Computed values

We ran rVV10 on TiMo5N6 (C2/m) and found that its electronic density of states near the Fermi level (within about 0.4 eV) is 0.405 states/eV per atom. When Fe$_7$PdB$_4$ (No. 38) (P = 2.5 GPa) is calculated with r²SCAN, the electronic density of states near the Fermi level (within about 0.4 eV) is 0.442 states/eV per atom, the spin polarization near the Fermi level is -39.09 % and the maximum local spin moment is 2.601 Bohr magnetons. We ran PBEsol on Hf2TiNb3N6 (P3m1) and found that its electronic density of states near the Fermi level (within about 0.4 eV) is 0.394 states/eV per atom. When Sn$_2$Re$_2$SeTe$_7$ (No. 156) is calculated with LDA, the electronic density of states near the Fermi level (within about 0.4 eV) is 0.649 states/eV per atom. When IrCo (No. 166) ([0001] axis strained uniaxially by +2.4%) is calculated with PBE, the electronic density of states near the Fermi level (within about 0.4 eV) is 1.282 states/eV per atom and the maximum local spin moment is 1.545 Bohr magnetons. We ran r²SCAN on Na8InHg3Pb4 (P-6m2) (-1.5% biaxial strain in the (0001) plane) and found that its electronic density of states near the Fermi level (within about 0.4 eV) is 0.253 states/eV per atom. When Fe$_3$NiSi (No. 198) (+3.6% equibiaxial strain in (001)) is calculated with PBEsol, the electronic density of states near the Fermi level (within about 0.4 eV) is 0.931 states/eV per atom, the spin polarization near the Fermi level is -31.04 %, the maximum local spin moment is 2.249 Bohr magnetons, the ΔE vs. the undeformed cell is 26.35 meV per atom and the average in-plane normal stress (+ tensile, − compressive) is 10.21 GPa. When TiW$_2$NbO$_8$ (No. 10) is calculated with PBEsol, the electronic density of states near the Fermi level (within about 0.4 eV) is 0.485 states/eV per atom. We ran PBE on TaMo$_3$S$_8$ (No. 187) and found that its electronic density of states near the Fermi level (within about 0.4 eV) is 0.172 states/eV per atom. When Ti$_2$Pt$_3$S$_2$Se$_8$ (No. 164) is calculated with r²SCAN+rVV10, the electronic density of states near the Fermi level (within about 0.4 eV) is 0.285 states/eV per atom. We ran PBE+D3(BJ) on Hf$_2$Pt$_2$SSe$_7$ (No. 156) (-0.75% equibiaxial strain in (0001)) and found that its electronic density of states near the Fermi level (within about 0.4 eV) is 0.154 states/eV per atom, its ΔE vs. the undeformed cell is 1.296 meV per atom and its average in-plane normal stress (+ tensile, − compressive) is -1.218 GPa. We ran MS2 on Nb$_2$W$_2$S$_7$Se (No. 156) ([1-100] axis strained uniaxially by +3%) (remark: doubtful) and found that its electronic density of states near the Fermi level (within about 0.4 eV) is 0.352 states/eV per atom. We ran AM05 on TiTaCo2Si2 (Pmn21) (+1% uniaxial strain along [001]) and found that its electronic density of states near the Fermi level (within about 0.4 eV) is 0.643 states/eV per atom. We ran LDA on TaCr$_5$N$_6$ (No. 8) (treated as non-magnetic) and found that its electronic density of states near the Fermi level (within about 0.4 eV) is 0.665 states/eV per atom. We ran PBE on Li2CuS2 (P-4m2) (P-4m2 order with 33% unlike pairs) (remark: doubtful) and found that its electronic density of states near the Fermi level (within about 0.4 eV) is 0.596 states/eV per atom. When MoTeO$_6$ (No. 31) (-1% equibiaxial strain in (010)) is calculated with rev-vdW-DF2 (remark: doubtful), the electronic density of states near the Fermi level (within about 0.4 eV) is 0.166 states/eV per atom. We ran LAK on TaNb2N3 (C2/m) (at 5 GPa) and found that its electronic density of states near the Fermi level (within about 0.4 eV) is 0.354 states/eV per atom. We ran vdW-DF-C09 on Mo2VReS8 (P-6m2) and found that its electronic density of states near the Fermi level (within about 0.4 eV) is 0.396 states/eV per atom, its spin polarization near the Fermi level is 1.38 % and its maximum local spin moment is 0.453 Bohr magnetons. When GaAl$_2$B$_3$N$_6$ (No. 156) (P = 2 GPa) is calculated with rev-vdW-DF2, the electronic density of states near the Fermi level (within about 0.4 eV) is 0.043 states/eV per atom. When hcp silicon (No. 194) is calculated with optB88-vdW, the electronic density of states near the Fermi level (within about 0.4 eV) is 0.434 states/eV per atom and the total-energy difference E − E_Pm-3m is 257.4 meV per atom. We ran r²SCAN on HfTi$_3$N$_2$ (No. 31) (-2.4% equibiaxial strain in (001)) and found that its electronic density of states near the Fermi level (within about 0.4 eV) is 0.469 states/eV per atom, its ΔE vs. the undeformed cell is 14.96 meV per atom and its average in-plane normal stress (+ tensile, − compressive) is -7.481 GPa. We ran r²SCAN on VW$_3$Ge$_2$Si$_6$ (No. 8) and found that its electronic density of states near the Fermi level (within about 0.4 eV) is 0.247 states/eV per atom. We ran r²SCAN+D3(BJ) on WMoP2I2 (Pmc21) (-1% uniaxial strain along [001]) and found that its electronic density of states near the Fermi level (within about 0.4 eV) is 0.546 states/eV per atom, its ΔE vs. the undeformed cell is 1.103 meV per atom and its stress along the uniaxial loading direction (positive for tension) is -1.185 GPa. We ran GFN1-xTB (tight binding) on W2MoReS8 (Pmm2) (+1.5% uniaxial strain along [100]) (remark: doubtful: it relaxed to a cell whose proportions differ from the given one's by over 8%) and found that its electronic density of states near the Fermi level (within about 0.4 eV) is 0.209 states/eV per atom, its ΔE vs. the undeformed cell is 1.334 meV per atom and its stress along the uniaxial loading direction (positive for tension) is 1.763 GPa. We ran GFN1-xTB (tight binding) on Pb$_2$Si$_6$C$_7$Ge (No. 156) (-3.6% (0001) biaxial strain, out-of-plane dimension fixed) and found that its electronic density of states near the Fermi level (within about 0.4 eV) is 0.212 states/eV per atom, its ΔE vs. the undeformed cell is 41.84 meV per atom and its average in-plane normal stress (+ tensile, − compressive) is -14.19 GPa. We ran PBE+D3(BJ) on TiReS2Se2 (Pm) (+2% biaxial strain in the (001) plane) and found that its electronic density of states near the Fermi level (within about 0.4 eV) is 0.513 states/eV per atom, its ΔE vs. the undeformed cell is 6.486 meV per atom and its average in-plane normal stress (+ tensile, − compressive) is 2.875 GPa. We ran r²SCAN on SnSi$_2$CGe$_2$ (No. 156) (P = 15 GPa) and found that its electronic density of states near the Fermi level (within about 0.4 eV) is 0.132 states/eV per atom. When TiNbN2 (C2/m) is calculated with PBE, the electronic density of states near the Fermi level (within about 0.4 eV) is 0.430 states/eV per atom. We ran LDA on LiMoPO$_5$ (No. 62) (+0.5% equibiaxial strain in (100)) and found that its electronic density of states near the Fermi level (within about 0.4 eV) is 0.275 states/eV per atom, its spin polarization near the Fermi level is 11.00 %, its maximum local spin moment is 0.742 Bohr magnetons, its ΔE vs. the undeformed cell is 0.588 meV per atom and its average in-plane normal stress (+ tensile, − compressive) is 1.480 GPa. We ran PBEsol on PdS2 (Pa-3) (on the lattice of PdSe2) and found that its electronic density of states near the Fermi level (within about 0.4 eV) is 0.608 states/eV per atom, its second-order elastic constant C$_{11}$ is -0.38 GPa, its second-order elastic constant C$_{12}$ is 67.14 GPa and its second-order elastic constant C$_{44}$ is 29.43 GPa. When AsAl$_3$B$_2$N$_6$ (No. 156) (P = 3 GPa) is calculated with LDA (remark: doubtful), the electronic density of states near the Fermi level (within about 0.4 eV) is 0.222 states/eV per atom. When Zr$_6$CN$_5$ (No. 12) (+1.5% (010) biaxial strain, out-of-plane dimension fixed) is calculated with LDA, the electronic density of states near the Fermi level (within about 0.4 eV) is 0.306 states/eV per atom.